DFT results

compound & symmetry & case & theory & remark & classical barrier for hole capture at charge state 0 (configuration-coordinate diagram) [eV] & Marcus-theory energy barrier to hole capture, initial charge 0 [eV] \\
\hline
Si2N2O & Cmc21 & Cr on Si's site, net spin 1 μB at charge +1 and 2 μB at charge 0 & DD-r2SCAN & such barriers missed their lab check, and real ones can be far lower & 0.04 & 0.02 \\